r²SCAN+rVV10 run on monoclinic SnHfSe₄ in C2/m, monoclinic finished: density of electronic states g(E) within roughly 0.2 eV on either side of the Fermi level = 0.166 states/eV per atom
TPSS run on tetragonal ScYOSe₂ in P4/nmm, tetragonal finished: density of electronic states g(E) within roughly 0.2 eV on either side of the Fermi level = 0.187 states/eV per atom
DFT-HSE06 run on tetragonal CuInY in I4mm, tetragonal finished: density of electronic states g(E) within roughly 0.2 eV on either side of the Fermi level = 0.398 states/eV per atom, ⟨vF⟩ = 6.983 10⁵ m/s
DFT-PBEsol run on ZrRuZnIn in F-43m, on the lattice of ZrCoZnIn finished: density of electronic states g(E) within roughly 0.2 eV on either side of the Fermi level = 0.794 states/eV per atom, ⟨vF⟩ = 3.250 10⁵ m/s, Drude plasma energy ħω_p averaged over directions = 4.175 eV, directionally averaged resistivity–mean free path product = 10.85 10⁻¹⁶ Ω m²
vdW-DF-cx run on hexagonal Zn₂Ni₃La in P6/mmm, hexagonal finished: density of electronic states g(E) within roughly 0.2 eV on either side of the Fermi level = 0.497 states/eV per atom
r²SCAN+rVV10 run on orthorhombic NiLa₂Ge₃ in Pmm2, orthorhombic finished: density of electronic states g(E) within roughly 0.2 eV on either side of the Fermi level = 0.456 states/eV per atom
MS0 run on orthorhombic TaGeSi in Cmmm, orthorhombic finished: density of electronic states g(E) within roughly 0.2 eV on either side of the Fermi level = 0.272 states/eV per atom
DFT-HSE06 run on orthorhombic Al₂Ti in Cmcm, orthorhombic, at the lattice parameters of MoAl₂ finished: density of electronic states g(E) within roughly 0.2 eV on either side of the Fermi level = 0.459 states/eV per atom
DFT-r2SCAN run on Ti4C3 in C2/m finished: density of electronic states g(E) within roughly 0.2 eV on either side of the Fermi level = 0.388 states/eV per atom
PBEsol+SOC run on TiAl3-type Ga₃Nb, +0.8% strain applied along the [001] axis finished: density of electronic states g(E) within roughly 0.2 eV on either side of the Fermi level = 0.164 states/eV per atom, ⟨vF⟩ = 3.390 10⁵ m/s
vdW-DF3-opt2 run on tetragonal SnVZr in P4/nmm, tetragonal finished: density of electronic states g(E) within roughly 0.2 eV on either side of the Fermi level = 0.553 states/eV per atom
WC run on hexagonal Hf₄C₂SiSn in P6̄m2, hexagonal finished: density of electronic states g(E) within roughly 0.2 eV on either side of the Fermi level = 0.318 states/eV per atom
PBEsol+SOC run on Ti2CoGa in F-43m finished: density of electronic states g(E) within roughly 0.2 eV on either side of the Fermi level = 0.903 states/eV per atom, maximum spin magnetic moment on a single atom = 1.098 Bohr magnetons, largest orbital moment magnitude on any atom = 0.022 Bohr magnetons
DFT-HSE06 run on MgSc2Zr in P4/mmm finished: density of electronic states g(E) within roughly 0.2 eV on either side of the Fermi level = 0.721 states/eV per atom, ⟨vF⟩ = 3.017 10⁵ m/s, GH = 38.02 GPa, Young's modulus (Voigt–Reuss–Hill average) = 94.22 GPa, elastic stiffness c11 = 128.5 GPa, elastic stiffness c12 = 9.50 GPa
SCAN+rVV10 run on tetragonal ZnInMg₅ in P4/mmm, tetragonal (remark: doubtful: the k-mesh, or the interpolation on it, may be too coarse) finished: density of electronic states g(E) within roughly 0.2 eV on either side of the Fermi level = 0.373 states/eV per atom
HSE12 run on rhombohedral Sn₄Cu₂In in R3̄m, rhombohedral finished: density of electronic states g(E) within roughly 0.2 eV on either side of the Fermi level = 0.317 states/eV per atom